PET-OMat-S (machine-learned potential) run on γ-VH2 (space group Fm-3m), Sn substituting for V, 1 in 16 finished: substitutional energy = 4.21 eV
PBEsol run on Cd₃PbSe₂TeS (space group Fmm2, no. 42) finished: formation energy from the elements = -0.43 eV per atom
HSE06 run on CdFrP(100) surface (space group P4/nmm, no. 129), film 15.7 angstroms in thickness finished: electron affinity (EA) = 2.47 eV
r2SCAN+D3(BJ) run on W₂SeTe₃ (space group Pm, no. 6), 2D sheet, 1-layer finished: density of states N(E) averaged over approximately E_F ± 0.2 eV = 0.159 states/eV per atom
r2SCAN+D3(BJ) run on 2H-WS2 (space group P63/mmc), Ir substituting for W, 1 in 8 finished: a-axis length = 3.174 Å, length of lattice vector c = 12.37 Å, mean dopant–neighbour distance over the 6 closest atoms = 2.444 Å, change in average atomic volume = 0.661 %
PBEsol run on Bi₂Sr₃ (space group P3̄m1, no. 164) finished: formation energy from the elements = -0.91 eV per atom
HSE06 run on ScHfN2 (space group P4/mmm), (110) surface, 9.0 Å film finished: density of states N(E) averaged over approximately E_F ± 0.2 eV = 0.150 states/eV per atom
r2SCAN run on PdPt₃Hf₂, (110) thin film, ~7 Å thick finished: calculated E_g = 0.00 eV
r2SCAN run on PbMgBa (space group P4/nmm, no. 129) finished: calculated E_g = 0.00 eV
HSE12s run on Ga₂CuSc₂ (space group P4/mbm, no. 127) finished: calculated E_g = 0.00 eV
HSE06 run on Sn7SiGe8 (space group P1), neutral F interstitial, 32-atom cell, from the pure elements (remark: doubtful: it includes the strain energy of another functional's geometry) finished: ΔE_f = -2.44 eV
mBEEF run on Al₃Pt(100) surface (space group Pnma, no. 62), film 13.7 angstroms in thickness finished: density of states N(E) averaged over approximately E_F ± 0.2 eV = 0.348 states/eV per atom
PBEsol run on FeCoNi6 (space group Fm-3m) finished: elastic stiffness constant C44 = 157.1 GPa, maximum phonon frequency at Γ (simulation cell) = 306.1 cm^-1, highest spin moment of any atom = 2.848 Bohr magnetons, Poisson's ratio (Voigt–Reuss–Hill average) = 0.289, polycrystalline longitudinal sound velocity = 6.442 km s⁻¹, isotropic aggregate V_S = 3.507 km s⁻¹
PET-OMat-S (machine-learned potential) run on Ag₄CaSr₃ (space group P4/mmm, no. 123), In substituting for Ag, 1 of 16 replaced finished: substitutional energy = -0.33 eV
PBEsol run on Ge₂S₃Te, 2D sheet finished: density of states N(E) averaged over approximately E_F ± 0.4 eV = 0.244 states/eV per atom
PBEsol run on TiVN (space group P3m1) (remark: without LO-TO splitting) finished: highest phonon wavenumber at q = 0 (without LO–TO splitting) = 612 cm^-1